First-principles data

Pt2AgIn4 in R-3m was studied in HISS, where its computed band gap equals 0.00 eV.
Within GGA-PBEsol, FePd8Cu2 in C2/m is found to have a lattice constant a of 13.62 Å, a lattice constant b of 3.846 Å, a lattice constant c of 6.054 Å, a density of 11.29 g/cm³, a mean distance to the nearest neighbour of 2.649 Å and a β of the conventional cell of 106.4 °.
Within r2SCAN meta-GGA, Ru3NiGa4 in R-3m is found to have a formation energy of -0.39 eV/atom.
MnFeZn2 in I4/mmm (external pressure of 3 GPa) was studied in r2SCAN meta-GGA, where its density of states within about 0.2 eV of the Fermi level equals 0.492 states/eV per atom, its mean Fermi velocity equals 5.194 10⁵ m/s, its spin polarisation near the Fermi level equals -51.10 %, its shear modulus (Hill average) equals 68.38 GPa, its Young's modulus (Hill average) equals 174.9 GPa and its elastic constant C11 equals 185.4 GPa.
OsTlBr6 in R-3m ([11-20] axis strained uniaxially by +0.75%) was studied in GGA-PBEsol, where its largest spin moment on one atom equals 1.608 μB, its energy relative to the unstrained cell equals -0.001 meV/atom and its uniaxial stress, positive in tension equals 0.022 GPa.
Within DFT-LDA, ilmenite-type zinc metatitanate ([0001] axis strained uniaxially by +0.5%) is found to have an electron effective mass of 2.99 m_e.
Within PET-OMAD-S+D3(BJ) (machine-learned potential), GaAl5P4As2 in Cm (+2% biaxial strain in the (001) plane, other dimensions held) is found to have an energy relative to the unstrained cell of 9.378 meV/atom and a mean in-plane stress, positive in tension of 3.485 GPa.
C4H8CuN2O4 in P21/c (at 2 GPa) was studied in PBEsol+D3(BJ), where its computed band gap equals 0.68 eV.